DFT results

DFT (r2SCAN) run on Ba3SrNb2O9 (space group P-3m1, trigonal) (remark: doubtful: two programs disagree under PBEsol) finished: lattice constant c = 7.654 Å
DFT (r2SCAN) run on Zr6NbMoC8 (space group C2/m), P substituting for C (site 2 of 4), 1 in 24 (remark: doubtful: the cells may differ in a second way, such as a distortion that only some of them made, so their differences needn't come from the stated change) finished: lattice constant c = 21.61 Å, change in volume per atom = 2.046 %